Calculated properties

N2H4* → NH2NH* + H* on Cp-precovered Rh(211) (1.7 Cp/nm²), supercell area of 1.78 nm² | rev-vdW-DF2 (remark: this method missed its lab check on clean surfaces' barriers; the search may have missed a lower arrangement of the layer; any barrier to entering the layer is left out) | apparent activation energy relative to the gas-phase reactant: -0.83 eV
YAG (Y3Al5O12), Gd_{Y} defect, μ_i = μ_i(pure element) for every species | r2SCAN with HSE06 band edges (remark: the guest's 4f shell is frozen; not checked against measurements) | energy of defect formation with the Fermi level at the gap centre: 0.29 eV | equilibrium charge state for a mid-gap Fermi level: 0.00 e
amorphous phase of GeS2, reaction Ge-S + HCl → Ge-Cl + H-S of one molecule with one Ge-S bond, one bond selected for low E_TS, r = 2.15 Å, CN(attacked Ge) = 3 S, CN(leaving S) = 2 Ge, θ(Ge–S–Ge) = 105° | PBE0-D3(BJ) on r2SCAN+rVV10 geometries (remark: the same calculation in r2SCAN+rVV10 missed its lab check on reaction energies; a learned potential made the glass; other bonds change too; the molecule splits at another bond first; includes a settling of the glass itself) | net reaction energy E_rxn (reference: molecule in vacuum and empty glass matrix, negative values favorable): -1.35 eV
Ru(Me-amd) adsorbed on Ru(10-15) precovered with 13.3 O per nm², 1.35 nm² cell, Me-amd: N,N'-dimethylacetamidinate | RPBE//rev-vdW-DF2 (remark: the same calculation in rev-vdW-DF2 missed its lab check on clean surfaces; the layer rearranges into a higher form than its reference, and a lower one may exist; the search may have missed a lower arrangement of the layer) | formation energy taking Ru(s), CH4(g), NH3(g) and H2(g) as the reference states: 6.52 eV
4H-SiC [P63mc], Al on Si's site next to Al on Si's site, on the quasi-cubic site of Si and the quasi-cubic site of Si, net spin 2 μB at charge 0 and 1 μB at charge -1, in a metastable form at charge -1 | HISS (remark: the spin is unsure) | total mass-weighted distortion ΔQ (0/-1): 0.73 amu^½ Å | maximum atomic displacement between charge states 0 and -1: 0.07 Å
In-Ga-O in the amorphous phase (In:Ga at. ratio 1:1), Ga atom (bonded to 5 O at 1.87 to 2.11 Å), no defects, quench #7 | r²SCAN (remark: such values missed their lab check; a learned potential made the glass) | ⁷¹Ga C_Q: -28.0 MHz | quadrupolar asymmetry parameter η_Q: 0.46
Al3 Ti1 [I4/mmm], randomly distributed Ti_Al substitutional defects, D022, 3.1 in every 100 lattice sites or 4% of the Al sublattice, aligned starting moments, atoms fixed, averaged over directions, majority and minority channels combined in parallel | LDA + Kubo-Greenwood on PBEsol geometries (remark: spin mixing could raise it; relaxed without spin) | ρ_res: 79.0 μΩ cm | specific residual resistivity of the defects ρ_0/c: 25 μΩ cm per % of sites
reaction Ti(CH3)Cl3* → Ti(CH3)Cl2* + Cl* on Al-terminated γ-TiAl(110) precovered with 8.8 H per nm², supercell area of 1.37 nm² | harmonic transition-state theory on RPBE//rev-vdW-DF2 (remark: may be too fast, as any rise to the separated fragments isn't counted) | decadic logarithm of the forward rate coefficient in s⁻¹ at 200 °C: 9.2 | decadic logarithm of the forward rate coefficient in s⁻¹ at 300 °C: 9.9 | decadic logarithm of the forward rate coefficient in s⁻¹ at 400 °C: 10.4 | log10 of the reactive sticking coefficient at 300 °C, neglecting site blocking by the layer: 0.0
Si(111), with one OH on each top Si atom, after replacing 5.2 OH per nm² by Cl, reaction OH(surface) + 1/2 Cl2(g) → Cl(surface) + 1/2 O2(g) + 1/2 H2(g), 1.15 nm² cell | RPBE//r2SCAN+rVV10 (remark: r2SCAN+rVV10 missed its lab check on metals) | average reaction energy from zero to this coverage: 1.35 eV
amorphous gallium zinc oxide (1:2 Ga:Zn) with one O replaced by N, in place of an O atom that was bonded to Ga at 1.86 and 1.88 Å and Zn at 1.96 Å, Fermi level at the bottom of the conduction band, with 1/2 N2 and 1/2 O2 as references | HSE06 (remark: a learned potential made the glass; not checked against measurements, and a related check on crystals missed; one site in one model) | E_f (q = +1): 6.04 eV | E_f (q = -1): 3.23 eV
amorphous In-Ga-Zn oxide (In:Ga:Zn = 1:1:4), Ga atom (bonded to 4 O; 3.72 Å from the defect) at an O vacancy holding one H (charge -1; as H on metal; the missing O was bonded to 1 Ga and 2 Zn; nearest metals Ga at 1.6 Å, Zn at 1.7 Å, Zn at 2.3 Å, Zn at 3.1 Å and Zn at 3.2 Å) | r²SCAN (remark: not checked against measurements; a learned potential made the glass; metals trap two of the electrons, and in HSE06 such forms are almost never as stable as charge +1; without the cell's charged background, about 0.2 eV higher per unit of positive charge; with the core hole its sign may differ) | initial-state contribution to the Ga 1s binding energy shift from the average over Ga atoms in the defect-free film: 0.30 eV | initial-state contribution to the Ga 1s binding energy shift, referenced to the same atom with no defect present: 0.16 eV
GaN, layered hexagonal, buckling suppressed by constraint, cation-site dopants Zn (8.33%) and Ti (8.33%), in-plane lattice fixed to that of wurtzite (0001) at 0% biaxial strain, one Ga40Zn4Ti4N48 special quasirandom structure | r²SCAN (remark: not checked against measurements) | relative energy with respect to the wurtzite film: 463.0 meV per formula unit
[VF3(OH)(H2O)2]⁻ dissolved in water, octahedral, spin multiplicity 3 | B3LYP-D4/C-PCM with 12 explicit outer waters | V–F bond length (avg.): 1.952 Å | mean bond length ⟨V–OH⟩: 1.912 Å | average V–O_w bond distance: 2.135 Å | number of solute–H···OH₂ hydrogen bonds to the outer waters: 4 | number of HOH···solute hydrogen bonds from the outer waters: 8
decomposition of SiCl4* to SiCl3* + Cl* over silicon-terminated tetragonal WSi2(112) with preadsorbed bromine (6.4 atoms/nm²), supercell area of 1.24 nm² | r2SCAN+rVV10//rev-vdW-DF2 (remark: the same calculation in rev-vdW-DF2 missed its lab check on clean surfaces' barriers; the layer has a lower arrangement that the search missed; the surface itself rearranges; counts from the reactant's rearranged layer; the top may be too high, as its layer is in a higher form than the reactant's; the clean surface's value is doubtful; it binds differently on the clean surface) | ΔE_a,app (covered − clean), with gas-phase reference states: 1.51 eV
α-cristobalite SiO2(101) with a single-silanol density of 4.9 nm⁻², band of the symmetric Hf-O stretch of O bonded to two Hf (mixed with the symmetric Hf-O stretch of OH bonded to two Hf; one mode per cell) at the reacting site after the step Hf-O-H* + HfCl4 → Hf-O-HfCl3* + HCl (earlier: HfCl4 binds at O-H and loses Cl as HCl, then H2O replaces the grafted group's Cl with OH, releasing HCl (three times)), 1.6 nm² surface cell | r2SCAN+rVV10 (remark: such values missed their lab check in r2SCAN+rVV10; the product may have lower forms; less sure, as it couples to atoms that were held) | harmonic wavenumber: 629 cm⁻¹
Hf1 O4 Si1 [I41/amd], nearest-neighbor H_{i}–P_{Si} pair, defect charge -1, electron spin 1/2, point symmetry ~C1 | PBEsol on HSE06 geometries (remark: this charge is never the stable one) | total net spin on hydrogen atoms: 0.08 electrons | total net spin on hafnium atoms: 0.11 electrons | total net spin on oxygen atoms: 0.39 electrons | total net spin on phosphorus atoms: 0.39 electrons | total net spin on silicon atoms: 0.03 electrons
N,N'-dimethylacetamidinate detachment from adsorbed Zn(Me-amd)(C2H5) on nickel (111), leaving Zn(C2H5)* and Me-amd*, Me-amd: N,N'-dimethylacetamidinate | rev-vdW-DF2 (remark: this method puts whole depositions too far uphill) | surface reaction energy ΔE, each adsorbate in its own cell: -0.31 eV
clean (110) surface of GaAs, reaction Ga(CH3)3(g) → Ga(CH3)2* + CH3* (dissociative adsorption; Ga(CH3)2 goes to the Sb atom and CH3 to the Ga atom) at two bonded surface atoms (bare Ga and bare Sb), 1.35 nm² supercell | ωB97M-V//r2SCAN+rVV10 (remark: not checked against measurements) | adsorption energy prior to reaction, negative for binding: -0.86 eV | energy change on going from the separated reactants to the product: -1.28 eV
α-Al2O3 [R-3c], S on O's site, charge +4, S relaxed off the site, like an interstitial beside a vacancy, no free-carrier scattering, 1e20 defects/cm³, averaged over directions | PBEsol (partly with r2SCAN force constants) + T-matrix and Boltzmann transport (remark: the same calculation in r2SCAN missed its lab check on dopants that give free carriers; the defect's scattering is probably a little low) | κ_L (300 K, boundary MFP 20 nm): 8.85 W m-1 K-1 | κ_L (300 K, boundary MFP 100 nm): 12.9 W m-1 K-1 | κ_L (300 K, boundary MFP 1000 nm): 18.4 W m-1 K-1
N3 Nb4 [I4/mmm], diffusion of interstitial Cr | PBEsol on r2SCAN geometries (remark: not checked against measurements) | activation energy for migration in three dimensions: 2.69 eV | highest saddle-point energy along the Cr diffusion path relative to bulk Cr: 7.58 eV
dissociation of adsorbed CH3CCH into adsorbed CH2CCH and H on the Al/Ru-terminated RuAl(110) surface | RPBE//rev-vdW-DF2 (remark: not checked against measurements) | surface reaction energy ΔE, each adsorbate in its own cell: 0.39 eV
antipolar Pbca-ZrO2 with 3.12% of the host cations replaced by silicon and 3.12% by cerium, fully relaxed, single Zr30SiCeO64 SQS | r2SCAN+rVV10 (remark: not checked against measurements) | shortest axis of the pseudocubic unit cell: 5.035 Å | median of the three pseudocubic lattice parameters: 5.096 Å | longest edge of the pseudocubic cell: 5.251 Å
gas-phase dissociative ionization e⁻ + AsH(OiPr)2 → As(OiPr)2⁺ + H + 2 e⁻ | ωB97M-V//ωB97X-D3(BJ) (remark: not checked against measurements) | E_th (thermochemical, 0 K): 9.46 eV
β-Ga2O3, nearest-neighbor V_{O}–Li_{Ga} pair, charge 0, on the O site with 3 Ga at 1.84 to 1.94 Å and the Ga site with 4 O at 1.84 to 1.87 Å, atom: Ga with 5 O at 1.89 to 2.03 Å, 2.2 Å from the defect | PBEsol ΔSCF on r2SCAN geometries (remark: such values missed their lab check, which had only other elements) | Ga 2p core-level shift relative to the same site in the perfect crystal: 0.63 eV | Ga 2p core-level binding energy shift relative to the average over Ga sites in the perfect crystal: 0.56 eV
In-Ga-O in the amorphous phase (In:Ga at. ratio 2:1), O atom (neighbours Ga at 1.88 Å (which has 5 O), In at 2.07 Å (5 O), In at 2.22 Å (6 O); 3.53 Å from the defect) at an O vacancy (charge +2; the missing O was bonded to 2 In and 1 Ga; nearest metals Ga at 2.6 Å, In at 2.6 Å, In at 2.8 Å, In at 3.2 Å and In at 3.4 Å), broadened by 1 eV, energy scale aligned to the experimental peak of ZnO | r2SCAN with a full core hole (remark: not checked against measurements; a learned potential made the glass; includes a lasting rearrangement of the glass) | O K-edge absorption cross section at the 1st of 4 peaks: 1.07 Mb | O K-edge absorption cross section at the 2nd of 4 peaks: 0.63 Mb | σ_peak (O K-edge XAS, peak 3 of 4): 0.66 Mb | O K-edge XAS intensity at the top of peak 4 of 4 (as a cross section): 0.44 Mb
F-43m CdTe host with lithium incorporated at 1.56% of the cadmium lattice positions (2.3×10²⁰ cm⁻³), ordered doping with neutral centers, lattice parameters constrained to undoped r2SCAN+rVV10 values, excluding spin-orbit coupling | LAK on r2SCAN geometries (remark: the same calculation in HSE06 missed its lab check) | blue shift of the absorption edge: 0.184 eV | m*_h,opt: 0.619 m0 | bare free-carrier plasmon energy: 0.709 eV
MoOF4* dissociation to MoF4* + O* on H/Mo(110) with 10.7 H atoms/nm², supercell area of 1.12 nm² | rev-vdW-DF2 | breaking Mo-O bond distance at the TS: 2.96 Å | imaginary frequency of the transition state (magnitude, rigid slab): 117 cm⁻¹ | net atomic Bader charges summed over the adsorbate in the transition state: -2.04 e | ΔE_ZPE‡ for the forward reaction: -0.03 eV
gaseous TaF4(SMe), name: tetrafluoro(methanethiolato)tantalum | binary-encounter-Bethe (BEB) theory on G0W0 levels//ωB97X-D3(BJ) (remark: not checked against measurements) | total electron impact ionisation cross-section at 100 eV: 14.7 Å² | total electron impact ionisation cross-section at 200 eV: 12.7 Å² | total electron impact ionisation cross-section at 500 eV: 7.97 Å² | total electron impact ionisation cross-section at 1000 eV: 4.97 Å²
Al1 Sc1 [Pm-3m], vacancy-mediated migration of Ca, replacing scandium, with a scandium-site vacancy as its partner | PBEsol on r2SCAN geometries (remark: not checked against measurements) | vacancy–solute binding energy, positive for attraction: 0.10 eV
surface of amorphous HfO2, initially bare, where 0.8 O per nm² are each replaced by 2 F, recoil ejection of F from the surface, F sitting 0.57 Å below the top atom, 2-fold coordinated to substrate Hf, kicked straight out along the normal, lateral cell area 1.19 nm², 0 K | r2SCAN molecular dynamics (remark: not checked against measurements; the fragment may still share charge with the slab where its flight was stopped; a learned potential made the glass) | threshold recoil energy: 9.08 eV | ratio of threshold recoil energy to frozen-atom removal energy: 1.22
rocksalt-structured AlN with 4.17% of its cation sites taken by Li and 8.33% by Hf, fully relaxed, single Al42Hf4Li2N48 SQS | HSE06 on r2SCAN+rVV10 geometries (remark: the same calculation in r2SCAN+rVV10 missed its lab check) | energy relative to the wurtzite phase: 228.3 meV per formula unit
2H-MoS2 [P63/mmc], interstitial Cu | DD-RSH-CAM (remark: a lower state may be missing; less sure for a partly filled d or f shell; this method missed its lab check) | (+/0) level's depth below the conduction band minimum: 0.17 eV